DFT results

When bismuth titanium oxide (Bi2TiO5) (space group Pnma, no. 62) is calculated with DFT-r2SCAN, the atomic volume is 15 Å3/atom.
We ran DFT-r2SCAN on Au6Zn2In (space group C2/m) and found that its atomic volume is 19 Å3/atom.
When MgGaAlTe2Se2 (space group C2, no. 5) is calculated with r²SCAN+rVV10, the atomic volume is 29 Å3/atom.
We ran DFT-r2SCAN on Ca3NiCu3 (space group C2/m) and found that its atomic volume is 21 Å3/atom.
We ran DFT-r2SCAN on intermetallic Y2RhAl3 (space group R-3m, no. 166) and found that its atomic volume is 19 Å3/atom.
We ran DFT-r2SCAN on Sr2Zn4In3Al (space group P-4m2) and found that its atomic volume is 23 Å3/atom.
When rhodium titanium selenide (RhTi3Se6) (space group R-3, no. 148) is calculated with DFT-r2SCAN, the atomic volume is 20 Å3/atom.
When C16H13ClO2 (space group P1, no. 1) is calculated with r²SCAN+rVV10, the atomic volume is 10 Å3/atom.